Computed values

Formula & Theory & Remark & Result \\
\hline
a-SiO2/mostly crystalline HfO2 interface with a 75/25 B/Tm mixed-oxide layer & r2SCAN & a learned potential made the glass & change in threshold voltage -0.228 V; added thickness 2.253 angstrom; energy difference ΔE per cation relative to the parent oxide crystal 0.098 eV \\
t-ZrO2(001) deposited on AgYTe2(001) & r2SCAN+rVV10 & - & separation work 0.62 J/m2; shortest distance across the interface 2.32 angstrom; interface dipole -0.17 eV \\